Simulation summary

Compound  Symmetry  System  Method  Result  experiment
MgF₂ (magnesium fluoride)  P6₃/mmc, hexagonal  -  PBEsol  density 2.635 g/cm³; mean distance to the nearest neighbour 1.922 Å; lattice constant a 3.471 Å; lattice constant c 7.527 Å; mean distance from the F site to its first shell of neighbours 1.955 Å  MgF2 (sellaite, P42/mnm): density = 3.15 g/cm³ (given as specific gravity)
Ga3AlO6  R32  R32 order with 38% unlike pairs  PBE  density 5.651 g/cm³; mean distance to the nearest neighbour 1.924 Å; lattice constant a 5.002 Å; lattice constant c 27.03 Å  -
NiFe  Pm3̄m, cubic  -  PBEsol  density 8.610 g/cm³; mean distance to the nearest neighbour 2.430 Å; lattice constant a 2.806 Å; shortest distance from Ni to another atom 2.430 Å  NiFe (tetrataenite, P4/mmm): density = 8.28 g/cm³
Cs₆FeZnCl₁₀  I4̄2m, tetragonal  -  PBEsol  density 3.534 g/cm³; mean distance to the nearest neighbour 2.784 Å; lattice constant a 9.127 Å; lattice constant c 14.36 Å; mean distance from the Fe site to its 4 nearest neighbours 2.258 Å  -
SnGeSb4S8  R-3m  -  rVV10  density 4.505 g/cm³; mean distance to the nearest neighbour 2.762 Å; lattice constant a 3.983 Å; lattice constant c 75.24 Å; mean distance from the S site to its first shell of neighbours 2.833 Å  -
HfSSe  R3m, rhombohedral  -  PBE+D3(BJ)  density 7.077 g/cm³; mean distance to the nearest neighbour 2.595 Å; lattice constant a 3.562 Å; lattice constant c 18.55 Å; mean distance from the Hf site to its 6 nearest neighbours 2.620 Å  -
Ru₂Rh  Immm, orthorhombic  -  PBE  density 12.17 g/cm³; mean distance to the nearest neighbour 2.671 Å; lattice constant a 2.694 Å; lattice constant b 3.810 Å; lattice constant c 8.109 Å; mean distance from the Rh site to its 12 nearest neighbours 2.702 Å  -
CoAuNi₂Ge₄  Pm, monoclinic  -  PBEsol  density 9.728 g/cm³; mean distance to the nearest neighbour 2.360 Å; lattice constant a 5.438 Å; lattice constant b 3.520 Å; lattice constant c 5.919 Å; β of the conventional cell 90.55 °  -
Mg₂Be₂TeSe₃  R3m, rhombohedral  -  PBEsol  density 3.935 g/cm³; mean distance to the nearest neighbour 2.373 Å; lattice constant a 3.956 Å; lattice constant c 40.28 Å; mean distance from the Be site to its 4 nearest neighbours 2.355 Å  -
In₂GaSbAs₂  P3m1, trigonal  -  PBEsol  density 5.546 g/cm³; mean distance to the nearest neighbour 2.615 Å; lattice constant a 4.309 Å; lattice constant c 10.63 Å; mean distance from the Sb site to its 4 nearest neighbours 2.714 Å  -
ZrNb₃Si₂Ge₂  Pmm2, orthorhombic  -  PBEsol  density 7.190 g/cm³; mean distance to the nearest neighbour 2.632 Å; lattice constant a 3.607 Å; lattice constant b 7.689 Å; lattice constant c 4.758 Å; mean distance from the Nb site to its 12 nearest neighbours 2.892 Å  -
zinc-blende CdS  F-43m  -1% uniaxial strain along [001]  PBEsol  density 4.843 g/cm³; mean distance to the nearest neighbour 2.525 Å; shortest distance from Cd to its first shell of neighbours 2.525 Å; longest distance from Cd to its first shell of neighbours 2.525 Å; mean transverse strain 0.429 %  unstrained CdS (cubic, F-43m): density = 4.82 g/cm³